Relaxed structures from a DFT study of these cases:
- (cyclopentadienyl)tris(dimethylamido)hafnium adsorbed on a full inhibitor layer of (dimethylamino)dimethyl(octyl)silane (bound by SiMe2(nOct)(NMe2) → SiC11H26N* + CH3*; 1.3 per nm²) on bare W(110)
- the reaction HfCp(NMe2)3 → C11H22HfN3* + H* (by C-H scission; HfCp(NMe2)3 = (cyclopentadienyl)tris(dimethylamido)hafnium) at a full inhibitor layer of (dimethylamino)dimethyl(octyl)silane (bound by SiMe2(nOct)(NMe2) → SiC11H26N* + CH3*; 1.3 per nm²) on bare W(110)
- the reaction HfCp(NMe2)3 → Hf(C5H5)(NMe2)2* + NMe2* (HfCp(NMe2)3 = (cyclopentadienyl)tris(dimethylamido)hafnium) at a full inhibitor layer of (dimethylamino)dimethyl(octyl)silane (bound by SiMe2(nOct)(NMe2) → SiC11H26N* + CH3*; 1.3 per nm²) on bare W(110)
- the reaction [C11H26NSi]* + HfCp(NMe2)3 → NMe2* + [C11H26NSi]Hf(C5H5)(NMe2)2* (HfCp(NMe2)3 = (cyclopentadienyl)tris(dimethylamido)hafnium) at a full inhibitor layer of (dimethylamino)dimethyl(octyl)silane (bound by SiMe2(nOct)(NMe2) → SiC11H26N* + CH3*; 1.3 per nm²) on bare W(110)
- (cyclopentadienyl)tris(dimethylamido)hafnium adsorbed on a full inhibitor layer of (dimethylamino)dimethyl(octyl)silane (bound by SiMe2(nOct)(NMe2) → SiC11H26N* + CH3*; 1.3 per nm²), less one molecule per cell, on bare W(110)
- the reaction HfCp(NMe2)3 → C11H22HfN3* + H* (by C-H scission; HfCp(NMe2)3 = (cyclopentadienyl)tris(dimethylamido)hafnium) at a full inhibitor layer of (dimethylamino)dimethyl(octyl)silane (bound by SiMe2(nOct)(NMe2) → SiC11H26N* + CH3*; 1.3 per nm²), less one molecule per cell, on bare W(110)

They can include metastable forms and reference structures, such as a clean host or a free molecule. Learned potentials proposed many of the starting structures, and made any amorphous part.

A slab (C35H81HfN5Si2W84), relaxed in r2SCAN+rVV10 with the first 42 atoms held:
208
Lattice="12.9382 0 0 -5.9863 11.47 0 0 0 30" pbc="T T F"
W 3.862 0.273 6
W 11.586 0.819 6
W 6.373 1.365 6
W 1.159 1.912 6
W 8.883 2.458 6
W 3.669 3.004 6
W -1.545 3.55 6
W 6.179 4.096 6
W 0.965 4.643 6
W 8.69 5.189 6
W 3.476 5.735 6
W -1.738 6.281 6
W 5.986 6.827 6
W 0.772 7.374 6
W 8.497 7.92 6
W 3.283 8.466 6
W -1.931 9.012 6
W 5.793 9.558 6
W 0.579 10.104 6
W -4.635 10.651 6
W 3.09 11.197 6
W 0 0 8.235
W 7.724 0.546 8.235
W 2.51 1.092 8.235
W 10.235 1.639 8.235
W 5.021 2.185 8.235
W -0.193 2.731 8.235
W 7.531 3.277 8.235
W 2.317 3.823 8.235
W 10.042 4.37 8.235
W 4.828 4.916 8.235
W -0.386 5.462 8.235
W 7.338 6.008 8.235
W 2.124 6.554 8.235
W -3.09 7.101 8.235
W 4.635 7.647 8.235
W -0.579 8.193 8.235
W 7.145 8.739 8.235
W 1.931 9.285 8.235
W -3.283 9.832 8.235
W 4.441 10.378 8.235
W -0.772 10.924 8.235
W 3.86 0.267 10.478
W 11.587 0.837 10.484
W 6.375 1.359 10.471
W 1.156 1.914 10.461
W 8.883 2.466 10.47
W 3.673 3.016 10.482
W -1.546 3.55 10.476
W 6.182 4.086 10.494
W 0.961 4.623 10.484
W 8.694 5.2 10.478
W 3.478 5.733 10.471
W -1.736 6.277 10.462
W 5.979 6.816 10.479
W 0.777 7.364 10.464
W 8.509 7.935 10.48
W 3.283 8.474 10.47
W -1.939 9.013 10.491
W 5.797 9.566 10.47
W 0.582 10.103 10.453
W -4.62 10.646 10.458
W 3.088 11.207 10.455
W 0.001 0.043 12.638
W 7.684 0.522 12.596
W 2.566 1.099 12.633
W 2.36 3.82 12.611
W 10.059 4.417 12.607
W -0.381 5.468 12.612
W 7.356 6.018 12.605
W 2.134 6.552 12.629
W 4.583 7.628 12.623
W -0.537 8.178 12.578
W 7.087 8.795 12.63
W 1.914 9.291 12.614
W 4.449 10.394 12.647
W 10.221 1.657 12.655
W 5.08 2.238 12.677
W 7.564 3.286 12.674
W -3.099 7.107 12.725
W -0.788 10.941 12.665
W -0.182 2.747 12.793
W 4.862 4.956 12.84
W -3.315 9.825 12.757
C 5.285 8.919 14.326
C -2.57 11.199 14.388
H 3.04 0.789 14.586
N -3.009 8.242 14.584
H -0.972 8.878 14.585
H 4.792 9.85 14.716
H -1.477 11.29 14.687
Si 12.049 1.067 14.817
H 9.463 1.543 14.791
H 4.714 8.091 14.804
H 6.299 8.933 14.779
Si 5.9 3.317 14.92
N -0.293 2.809 15.095
H 7.94 7.935 15.137
H 10.726 3.695 15.249
N 5.017 4.924 15.163
H -3.047 10.656 15.215
H 8.405 3.111 15.28
C -1.755 8.423 15.25
H 1.741 2.351 15.384
H 3.213 3.903 15.362
H 6.625 6.281 15.36
H 1.991 9.177 15.416
C 10.253 1.127 15.455
H -0.845 4.797 15.464
H 3.084 5.646 15.579
C -4.023 8.008 15.613
H 9.914 0.111 15.657
C -1.212 3.781 15.678
H 1.268 4.021 15.731
H -1.362 7.466 15.686
H 4.005 1.892 15.847
C 0.965 2.975 15.823
C 7.591 3.597 15.826
H 7.845 4.658 15.783
C 3.704 4.769 15.792
C 5.743 5.955 15.911
H 6.977 10.487 15.897
H -1.898 9.245 16.027
H 0.581 10.036 16.015
H 1.09 0.367 16.074
C 5.021 2.137 16.145
H 5.097 6.822 16.061
C 0.042 0.073 16.179
H 5.591 1.207 16.202
H 9.093 7.065 16.152
H -4.04 8.837 16.345
C 1.528 9.566 16.338
H 10.198 1.714 16.379
H 2.153 10.377 16.739
H -1.261 3.644 16.769
H 3.085 7.511 16.799
H 0.847 2.728 16.89
H 3.795 4.631 16.881
H 6.041 5.587 16.904
H 4.976 2.579 17.146
H -2.157 5.716 17.108
H 7.598 2.013 17.303
C 7.627 3.109 17.282
N 1.315 8.501 17.314
H 9.747 3.374 17.417
C 12.529 0.211 17.642
Hf -0.649 8.485 17.583
H 5.688 9.704 17.643
H 4.506 10.984 17.555
C 2.554 7.867 17.689
H 6.741 3.445 17.833
H 12.183 1.231 17.86
H 0.38 5.488 17.933
C -1.709 6.242 17.936
C 8.864 3.594 18.021
C 5.443 10.697 18.041
H 3.385 0.256 18.112
H 8.826 4.687 18.101
H 3.218 8.575 18.205
H -3.118 10.041 18.192
H 0.458 0.053 18.298
H 2.373 7.015 18.345
N -1.027 10.338 18.306
C -0.378 6.113 18.382
H 5.754 0.811 18.522
C -2.389 10.757 18.587
H 0.952 10.969 18.64
H -3.398 7.498 18.676
C -2.369 7.183 18.771
C -0.069 11.261 18.887
H 6.679 8.271 18.959
H 9.012 1.893 19.329
H 11.194 3.049 19.337
C 9.06 2.989 19.405
H 7.745 6.027 19.522
C -0.205 6.985 19.489
C 5.214 10.622 19.549
C -1.442 7.632 19.74
H -2.573 10.864 19.668
H 4.263 10.113 19.754
H 11.086 0.172 19.933
C 10.399 3.388 20.013
H 10.477 4.483 20.04
H 0.707 7.134 20.048
C 6.431 8.419 20.018
H -0.159 11.283 19.984
H 0.273 2.716 20.149
H 8.238 3.287 20.068
H 7.285 10.389 20.141
H 5.453 7.941 20.166
C 6.317 9.907 20.33
H -1.634 8.358 20.516
C 7.553 6.214 20.582
H 8.452 8.173 20.704
H 6.613 5.717 20.832
C 7.473 7.706 20.871
H 8.351 5.73 21.15
H 0.031 1.315 21.189
C 0.21 2.394 21.191
H 10.471 1.754 21.416
C 10.641 2.839 21.412
H 6.128 10.027 21.403
H 1.187 2.567 21.646
C -0.894 3.126 21.948
H -0.711 4.206 21.91
H 7.244 7.866 21.931
H 9.895 3.264 22.094
H -0.85 2.843 23.004

A slab (C35H81HfN5Si2W84), relaxed in r2SCAN+rVV10 with the first 42 atoms held:
208
Lattice="12.9382 0 0 -5.9863 11.47 0 0 0 30" pbc="T T F"
W 3.862 0.273 6
W 11.586 0.819 6
W 6.373 1.365 6
W 1.159 1.912 6
W 8.883 2.458 6
W 3.669 3.004 6
W -1.545 3.55 6
W 6.179 4.096 6
W 0.965 4.643 6
W 8.69 5.189 6
W 3.476 5.735 6
W -1.738 6.281 6
W 5.986 6.827 6
W 0.772 7.374 6
W 8.497 7.92 6
W 3.283 8.466 6
W -1.931 9.012 6
W 5.793 9.558 6
W 0.579 10.104 6
W -4.635 10.651 6
W 3.09 11.197 6
W 0 0 8.235
W 7.724 0.546 8.235
W 2.51 1.092 8.235
W 10.235 1.639 8.235
W 5.021 2.185 8.235
W -0.193 2.731 8.235
W 7.531 3.277 8.235
W 2.317 3.823 8.235
W 10.042 4.37 8.235
W 4.828 4.916 8.235
W -0.386 5.462 8.235
W 7.338 6.008 8.235
W 2.124 6.554 8.235
W -3.09 7.101 8.235
W 4.635 7.647 8.235
W -0.579 8.193 8.235
W 7.145 8.739 8.235
W 1.931 9.285 8.235
W -3.283 9.832 8.235
W 4.441 10.378 8.235
W -0.772 10.924 8.235
W 3.86 0.271 10.487
W 11.595 0.837 10.481
W 6.377 1.354 10.465
W 1.156 1.913 10.468
W 8.879 2.468 10.471
W 3.667 3.015 10.482
W -1.549 3.543 10.481
W 6.175 4.08 10.497
W 0.958 4.622 10.482
W 8.696 5.197 10.473
W 3.477 5.735 10.472
W -1.734 6.275 10.457
W 5.973 6.801 10.463
W 0.778 7.373 10.471
W 8.508 7.937 10.475
W 3.281 8.467 10.47
W -1.934 9.012 10.499
W 5.795 9.559 10.463
W 0.577 10.099 10.451
W -4.617 10.658 10.46
W 3.092 11.197 10.468
W 7.666 0.547 12.589
W 7.551 3.305 12.648
W 2.351 3.812 12.616
W 10.05 4.416 12.615
W -0.396 5.458 12.61
W 7.336 6.031 12.59
W 2.107 6.507 12.619
W 4.586 7.655 12.633
W -0.525 8.186 12.605
W 7.119 8.759 12.565
W 4.447 10.392 12.63
W 6.954 11.45 12.632
W 2.564 1.084 12.653
W 10.192 1.655 12.69
W 5.063 2.257 12.703
W -3.11 7.107 12.71
W 1.935 9.271 12.651
W -0.78 10.943 12.67
W -0.185 2.733 12.788
W 4.831 4.953 12.842
W -3.271 9.83 12.776
C 3.695 9.138 14.358
C -2.492 11.196 14.429
N -3.193 8.311 14.501
H 3.143 0.791 14.623
H 9.272 1.64 14.602
Si 11.895 1.101 14.738
H 4.129 8.134 14.657
H 2.622 9.064 14.696
H -1.388 11.277 14.695
H -1.083 8.614 14.778
H 7.671 8.25 14.913
Si 5.574 3.26 15.031
N -0.297 2.753 15.113
N 5.067 5.055 15.113
H 4.163 9.846 15.061
H 7.065 5.745 15.21
C 10.088 1.291 15.295
H 10.857 3.882 15.253
C -1.978 8.184 15.265
H -2.924 10.651 15.28
H 1.579 1.889 15.441
H 8.077 3.595 15.374
H 5.827 7.004 15.358
C 8.632 8.205 15.439
H 3.034 4.665 15.487
H -0.59 4.785 15.55
C 6.08 5.977 15.634
H 3.493 6.354 15.632
H -1.793 7.168 15.629
H 6.301 10.354 15.625
H 9.718 0.34 15.683
H 1.499 3.633 15.72
C -1.093 3.821 15.715
H 7.466 2.028 15.834
C 0.964 2.688 15.845
C 3.818 5.329 15.838
H 1.255 7.856 15.848
C 7.261 3.103 15.929
H 8.666 7.252 15.99
H 1.321 10.36 16.025
H -5.25 11.325 15.994
C 6.593 11.328 16.037
H 10.061 2.034 16.091
H 3.438 2.361 16.055
H -2.083 8.85 16.233
H -4.275 9.031 16.168
C 4.48 2.433 16.351
H 4.854 1.421 16.538
H 6.143 5.909 16.728
H -1.201 3.656 16.799
H 0.791 2.519 16.919
H 3.954 5.205 16.921
C 1.16 7.839 16.944
C 1.219 10.229 17.112
H 0.621 6.926 17.205
H 4.529 2.989 17.293
C 7.366 3.475 17.416
H 9.495 3.667 17.354
H 2.174 7.779 17.368
N 0.461 9.017 17.423
H 11.043 0.244 17.537
H 0.716 11.119 17.501
C 6.109 11.408 17.49
H 7.155 4.536 17.573
H 5.703 9.314 17.593
H 2.228 10.184 17.551
H -1.951 6.075 17.698
H 2.771 0.829 17.881
H 8.945 2.107 17.935
H -0.283 0.704 18.044
H 6.614 2.927 17.994
C 8.746 3.184 17.994
H -3.552 10.578 17.952
Hf -1.369 9.219 18.239
H 7.3 9.741 18.17
C 6.247 10.057 18.19
H 8.846 7.56 18.351
C -2.013 6.761 18.532
C -3.087 11.411 18.512
H 5.621 7.362 18.693
N -1.683 11.13 18.767
H 5.163 4.83 18.888
C -3.14 7.565 18.861
H 4.895 1.655 19.089
H -1.847 3.834 19.159
H 2.32 0.074 19.439
C 8.971 3.658 19.423
H 8.777 4.736 19.487
H 0.004 6.62 19.454
C -0.99 7.042 19.453
C 4.949 0.67 19.569
C 5.745 10.037 19.627
H 4.67 10.262 19.637
H 6.002 0.421 19.718
C 5.289 7.508 19.727
H 4.21 7.708 19.673
H 10.579 2.295 19.819
C 10.398 3.375 19.877
C 4.819 5.017 19.908
H 3.737 5.176 19.867
C -2.818 8.308 20.025
H 8.257 3.173 20.101
H 6.23 10.845 20.187
C 5.996 8.711 20.343
C -1.47 8.024 20.365
H 7.076 8.512 20.362
H 5.002 4.109 20.488
H 6.609 6.027 20.548
C 5.531 6.221 20.508
H -3.46 9.021 20.522
H 4.477 0.759 20.559
H -0.225 1.937 20.57
H -0.149 4.395 20.932
H -0.925 8.433 21.203
C 10.729 3.892 21.27
H -2.508 4.944 21.335
H 5.688 8.801 21.391
H 5.209 6.364 21.546
C -0.195 2.345 21.583
C -0.728 3.773 21.625
H 0.84 2.298 21.926
H 10.131 3.35 22.013
H -0.789 1.685 22.221
H -0.564 4.193 22.623

A slab (C24H58N2Si2W84), relaxed in r2SCAN+rVV10 with the first 42 atoms held:
170
Lattice="12.9382 0 0 -5.9863 11.47 0 0 0 27.5" pbc="T T F"
W 3.862 0.273 6
W 11.586 0.819 6
W 6.373 1.365 6
W 1.159 1.912 6
W 8.883 2.458 6
W 3.669 3.004 6
W -1.545 3.55 6
W 6.179 4.096 6
W 0.965 4.643 6
W 8.69 5.189 6
W 3.476 5.735 6
W -1.738 6.281 6
W 5.986 6.827 6
W 0.772 7.374 6
W 8.497 7.92 6
W 3.283 8.466 6
W -1.931 9.012 6
W 5.793 9.558 6
W 0.579 10.104 6
W -4.635 10.651 6
W 3.09 11.197 6
W 0 0 8.235
W 7.724 0.546 8.235
W 2.51 1.092 8.235
W 10.235 1.639 8.235
W 5.021 2.185 8.235
W -0.193 2.731 8.235
W 7.531 3.277 8.235
W 2.317 3.823 8.235
W 10.042 4.37 8.235
W 4.828 4.916 8.235
W -0.386 5.462 8.235
W 7.338 6.008 8.235
W 2.124 6.554 8.235
W -3.09 7.101 8.235
W 4.635 7.647 8.235
W -0.579 8.193 8.235
W 7.145 8.739 8.235
W 1.931 9.285 8.235
W -3.283 9.832 8.235
W 4.441 10.378 8.235
W -0.772 10.924 8.235
W 3.865 0.283 10.483
W 11.596 0.833 10.481
W 6.376 1.355 10.467
W 1.161 1.912 10.474
W 8.88 2.465 10.469
W 3.671 3.019 10.481
W -1.547 3.543 10.484
W 6.178 4.085 10.497
W 0.958 4.627 10.479
W 8.689 5.189 10.473
W 3.479 5.736 10.474
W -1.737 6.286 10.467
W 5.978 6.803 10.476
W 0.773 7.376 10.477
W 8.495 7.926 10.46
W 3.28 8.465 10.473
W -1.926 9.018 10.478
W 5.792 9.558 10.463
W 0.576 10.098 10.458
W -4.621 10.652 10.458
W 3.09 11.196 10.47
W 7.671 0.547 12.589
W 2.354 3.816 12.613
W 10.052 4.397 12.612
W -0.395 5.472 12.619
W 7.359 6.033 12.609
W 2.098 6.518 12.625
W -3.071 7.117 12.631
W 4.593 7.66 12.634
W -0.572 8.179 12.645
W 7.15 8.754 12.604
W -3.3 9.815 12.642
W 4.444 10.383 12.629
W 6.944 11.447 12.633
W 2.559 1.106 12.654
W 10.198 1.655 12.691
W 5.063 2.253 12.704
W 7.552 3.3 12.653
W 1.914 9.263 12.655
W -0.775 10.936 12.667
W -0.18 2.738 12.784
W 4.839 4.953 12.845
C 3.669 9.13 14.356
C -2.515 11.056 14.356
H 9.306 1.652 14.61
H 3.035 0.546 14.737
H 4.114 8.142 14.675
H 2.607 9.066 14.729
H -1.461 11.07 14.749
Si 11.931 1.107 14.757
H -3.02 10.251 14.932
Si 5.628 3.283 15.024
H 4.161 9.866 15.012
N -0.28 2.774 15.086
N 5.14 5.08 15.106
H 10.861 3.884 15.247
H 7.159 5.757 15.162
C 10.123 1.299 15.299
H 5.935 7.027 15.312
H 1.613 1.935 15.4
H 8.137 3.614 15.38
H -0.598 4.805 15.538
H 1.52 3.685 15.637
H 3.122 4.688 15.564
C 6.179 6.001 15.594
H 9.75 0.351 15.687
C -1.085 3.834 15.7
H 3.584 6.378 15.696
H 6.371 10.365 15.662
H 7.524 2.035 15.803
C 0.997 2.738 15.797
C 7.316 3.107 15.91
C 3.918 5.354 15.882
H 3.486 2.346 15.98
H -5.198 11.366 16.016
H 10.095 2.041 16.097
C 6.646 11.353 16.053
C 4.522 2.412 16.295
H 4.9 1.395 16.436
H 6.264 5.944 16.685
H -1.184 3.666 16.782
H 0.849 2.59 16.875
H 4.102 5.227 16.956
H 4.556 2.916 17.266
C 7.378 3.455 17.406
H 9.505 3.723 17.442
H 11.059 0.149 17.532
C 6.157 11.462 17.502
H 7.138 4.507 17.573
H 6.061 9.344 17.721
H 8.982 2.119 17.931
H -0.349 0.863 17.999
H 6.624 2.88 17.952
C 8.745 3.186 18.022
H 7.567 10.032 18.291
C 6.481 10.189 18.28
H 5.886 7.465 18.843
H 5.404 4.968 19.081
H -1.948 3.93 19.423
C 8.868 3.598 19.482
H 8.613 4.66 19.586
C 5.947 10.176 19.706
H 4.865 10.36 19.688
H 4.447 7.862 19.762
H 10.53 2.301 19.881
C 5.52 7.652 19.859
C 10.272 3.357 20.025
H 3.943 5.342 19.995
H 8.137 3.047 20.087
C 5.019 5.175 20.083
H 6.389 11.01 20.263
H 7.302 8.687 20.478
C 6.221 8.871 20.452
H 5.172 4.278 20.685
C 5.712 6.388 20.688
H 6.785 6.186 20.792
H -0.341 1.951 20.853
H -0.447 4.367 21.432
C 10.436 3.737 21.492
H 5.906 8.982 21.496
H 10.065 4.758 21.636
H 5.336 6.562 21.703
C -0.451 2.266 21.893
C -1.063 3.658 21.997
H 9.798 3.089 22.106
H 11.86 1.525 22.398
H 0.539 2.233 22.352
H -1.034 3.99 23.039

A slab (C23H52HfN4SiW84), relaxed in r2SCAN+rVV10 with the first 42 atoms held:
165
Lattice="12.9382 0 0 -5.9863 11.47 0 0 0 27.5" pbc="T T F"
W 3.862 0.273 6
W 11.586 0.819 6
W 6.373 1.365 6
W 1.159 1.912 6
W 8.883 2.458 6
W 3.669 3.004 6
W -1.545 3.55 6
W 6.179 4.096 6
W 0.965 4.643 6
W 8.69 5.189 6
W 3.476 5.735 6
W -1.738 6.281 6
W 5.986 6.827 6
W 0.772 7.374 6
W 8.497 7.92 6
W 3.283 8.466 6
W -1.931 9.012 6
W 5.793 9.558 6
W 0.579 10.104 6
W -4.635 10.651 6
W 3.09 11.197 6
W 0 0 8.235
W 7.724 0.546 8.235
W 2.51 1.092 8.235
W 10.235 1.639 8.235
W 5.021 2.185 8.235
W -0.193 2.731 8.235
W 7.531 3.277 8.235
W 2.317 3.823 8.235
W 10.042 4.37 8.235
W 4.828 4.916 8.235
W -0.386 5.462 8.235
W 7.338 6.008 8.235
W 2.124 6.554 8.235
W -3.09 7.101 8.235
W 4.635 7.647 8.235
W -0.579 8.193 8.235
W 7.145 8.739 8.235
W 1.931 9.285 8.235
W -3.283 9.832 8.235
W 4.441 10.378 8.235
W -0.772 10.924 8.235
W 8.68 5.19 10.445
W 3.857 0.276 10.482
W 11.578 0.819 10.463
W 6.363 1.356 10.477
W 1.152 1.905 10.477
W 8.876 2.445 10.488
W 3.657 3.006 10.454
W -1.53 3.561 10.486
W 6.173 4.081 10.479
W 0.962 4.642 10.473
W 3.481 5.737 10.471
W -1.745 6.277 10.479
W 5.987 6.825 10.467
W 0.759 7.356 10.475
W 8.505 7.92 10.479
W 3.274 8.467 10.474
W -1.92 9.018 10.468
W 5.792 9.551 10.479
W 0.593 10.12 10.48
W -4.636 10.643 10.466
W 3.096 11.196 10.468
W 2.494 1.122 12.616
W 10.282 1.626 12.626
W 7.584 3.296 12.632
W 2.319 3.834 12.607
W 4.828 4.932 12.616
W 7.343 5.981 12.626
W 2.141 6.559 12.614
W -3.112 7.117 12.621
W -0.582 8.213 12.605
W 7.112 8.669 12.642
W 1.954 9.246 12.602
W 4.463 10.354 12.628
W 6.955 11.412 12.633
W 4.985 2.187 12.737
W -0.168 2.745 12.653
W 10.051 4.344 12.657
W 4.642 7.638 12.656
W -3.31 9.829 12.654
W -0.773 10.922 12.708
W 7.757 0.546 12.785
W -0.385 5.481 12.797
C -4.249 11.287 14.312
C 7.008 2.102 14.617
C 5.107 0.651 14.714
H -3.77 10.343 14.711
H -5.314 11.195 14.665
C 0.393 11.299 14.726
C 5.514 2.102 14.831
H 2.154 0.643 14.922
C 7.552 0.733 14.922
Si -1.551 4.21 14.895
H 7.582 2.979 14.962
H 10.672 1.286 15.145
H 0.063 2.233 15.137
N -0.326 5.603 15.061
H 0.407 10.304 15.147
H 4.229 0.288 15.242
H 1.396 4.403 15.349
H -1.871 7.04 15.288
H 5.002 2.832 15.449
H -0.22 7.685 15.351
H 8.416 0.515 15.543
H 1.658 6.15 15.511
C -0.862 6.839 15.647
H 4.448 10.56 15.618
C -0.746 2.692 15.738
C 0.958 5.33 15.722
H 4.208 8.082 15.772
H 4.005 5.489 15.854
H 9.482 5.549 15.91
C 11.174 1.604 16.08
H 3.174 2.182 16.069
H 6.413 9.17 16.145
H 12.727 0.129 16.209
H 9.308 3.822 16.176
C 10.03 4.639 16.153
H 6.164 6.621 16.252
C 4.892 10.602 16.627
C 11.783 0.355 16.713
H 10.38 1.998 16.724
H -0.247 3.048 16.651
H -0.874 6.777 16.744
H 0.825 5.259 16.812
C 4.674 8.079 16.769
C 4.39 5.57 16.877
C 5.604 9.279 16.881
Hf 6.17 1.093 16.975
C 5.362 6.737 16.992
H 0.894 8.901 16.97
H 4.855 4.615 17.138
H 2.016 10.253 17.104
C 3.146 2.176 17.162
H -2.467 4.728 17.155
H 4.056 10.713 17.33
H 2.37 1.457 17.471
H 2.805 3.173 17.478
H 6.92 3.919 17.507
H 3.533 5.71 17.544
H 3.849 8.186 17.489
H -1.461 9.22 17.633
C 1.161 9.772 17.588
N 4.434 1.856 17.74
N 0.053 10.692 17.748
H 12.051 0.559 17.757
H 6.081 9.293 17.87
H 5.841 6.732 17.979
N 7.551 2.008 18.154
C 7.493 3.45 18.314
H 8.492 3.9 18.299
C -1.11 10.026 18.296
H -1.928 10.735 18.429
H 1.512 9.387 18.558
H 8.439 0.319 19.032
H 9.477 1.756 18.995
C 8.441 1.407 19.123
C 4.385 2.034 19.184
H 7.015 3.731 19.266
H -0.887 9.569 19.271
H 4.144 3.074 19.448
H 3.615 1.394 19.64
H 5.343 1.779 19.642
H 8.141 1.656 20.153

A slab (C23H52HfN4SiW84), relaxed in r2SCAN+rVV10 with the first 42 atoms held:
165
Lattice="12.9382 0 0 -5.9863 11.47 0 0 0 27.5" pbc="T T F"
W 3.862 0.273 6
W 11.586 0.819 6
W 6.373 1.365 6
W 1.159 1.912 6
W 8.883 2.458 6
W 3.669 3.004 6
W -1.545 3.55 6
W 6.179 4.096 6
W 0.965 4.643 6
W 8.69 5.189 6
W 3.476 5.735 6
W -1.738 6.281 6
W 5.986 6.827 6
W 0.772 7.374 6
W 8.497 7.92 6
W 3.283 8.466 6
W -1.931 9.012 6
W 5.793 9.558 6
W 0.579 10.104 6
W -4.635 10.651 6
W 3.09 11.197 6
W 0 0 8.235
W 7.724 0.546 8.235
W 2.51 1.092 8.235
W 10.235 1.639 8.235
W 5.021 2.185 8.235
W -0.193 2.731 8.235
W 7.531 3.277 8.235
W 2.317 3.823 8.235
W 10.042 4.37 8.235
W 4.828 4.916 8.235
W -0.386 5.462 8.235
W 7.338 6.008 8.235
W 2.124 6.554 8.235
W -3.09 7.101 8.235
W 4.635 7.647 8.235
W -0.579 8.193 8.235
W 7.145 8.739 8.235
W 1.931 9.285 8.235
W -3.283 9.832 8.235
W 4.441 10.378 8.235
W -0.772 10.924 8.235
W 8.68 5.189 10.446
W 3.857 0.276 10.482
W 11.578 0.819 10.462
W 6.363 1.355 10.476
W 1.152 1.905 10.477
W 8.876 2.444 10.487
W 3.657 3.006 10.454
W -1.531 3.561 10.487
W 6.173 4.081 10.478
W 0.962 4.642 10.473
W 3.481 5.738 10.471
W -1.745 6.277 10.479
W 5.987 6.825 10.468
W 0.76 7.357 10.474
W 8.505 7.919 10.48
W 3.274 8.467 10.473
W -1.919 9.019 10.468
W 5.792 9.551 10.479
W 0.593 10.121 10.48
W -4.636 10.643 10.466
W 3.096 11.196 10.468
W 2.493 1.123 12.615
W 10.282 1.625 12.626
W 7.581 3.293 12.633
W 2.319 3.835 12.607
W 4.828 4.932 12.615
W 7.342 5.98 12.627
W 2.141 6.559 12.614
W -3.112 7.117 12.62
W -0.58 8.214 12.604
W 7.113 8.669 12.642
W 1.955 9.246 12.602
W 4.463 10.354 12.628
W 6.955 11.411 12.632
W 4.984 2.189 12.736
W -0.169 2.744 12.652
W 10.049 4.343 12.658
W 4.642 7.639 12.655
W -3.309 9.83 12.654
W -0.77 10.923 12.711
W 7.756 0.548 12.788
W -0.385 5.481 12.793
C -4.251 11.289 14.31
C 7.015 2.096 14.618
C 5.106 0.656 14.721
H -3.772 10.346 14.711
H -5.317 11.196 14.661
C 0.386 11.297 14.733
C 5.52 2.107 14.828
H 2.15 0.646 14.92
C 7.551 0.725 14.924
Si -1.542 4.211 14.891
H 7.594 2.97 14.965
H 10.683 1.285 15.147
H 0.074 2.233 15.128
N -0.32 5.607 15.059
H 4.225 0.296 15.246
H 0.394 10.302 15.155
H 1.4 4.407 15.35
H -1.863 7.047 15.282
H -0.211 7.689 15.351
H 8.413 0.504 15.547
H 5.017 2.835 15.457
H 1.666 6.155 15.495
C -0.856 6.844 15.643
H 4.453 10.569 15.631
C -0.734 2.693 15.731
C 0.965 5.338 15.716
H 3.988 5.509 15.845
H 4.206 8.097 15.776
H 9.499 5.552 15.915
C 11.188 1.606 16.08
H 3.177 2.188 16.072
H 6.416 9.17 16.145
H 12.74 0.129 16.21
H 9.313 3.824 16.174
C 10.041 4.636 16.152
H 6.152 6.62 16.257
H -0.231 3.052 16.64
C 4.903 10.608 16.637
C 11.799 0.359 16.715
H 10.396 2.003 16.724
H -0.872 6.781 16.741
H 0.837 5.277 16.807
C 4.672 8.088 16.773
C 4.366 5.584 16.87
C 5.611 9.282 16.885
Hf 6.181 1.105 16.973
C 5.349 6.741 16.994
H 0.915 8.897 17.032
H 4.818 4.624 17.133
H 2.037 10.256 17.071
C 3.149 2.174 17.165
H -2.451 4.719 17.152
H 4.073 10.723 17.345
H 2.377 1.45 17.471
H 2.804 3.168 17.489
H 6.879 3.956 17.467
H 3.505 5.731 17.531
H 3.849 8.201 17.493
C 1.204 9.792 17.606
N 4.44 1.857 17.739
H 12.07 0.567 17.758
H -1.4 9.222 17.769
N 0.098 10.713 17.773
H 6.093 9.29 17.871
H 5.824 6.728 17.982
N 7.556 2.065 18.123
C 7.458 3.505 18.28
H 8.445 3.982 18.27
C -1.039 10.059 18.387
H -1.862 10.762 18.516
H 1.594 9.444 18.574
H 8.512 0.405 18.984
H 9.489 1.885 18.966
C 8.468 1.491 19.088
C 4.398 2.04 19.183
H 6.967 3.776 19.228
H 4.16 3.081 19.445
H -0.779 9.645 19.372
H 3.63 1.402 19.646
H 5.359 1.784 19.638
H 8.158 1.715 20.121
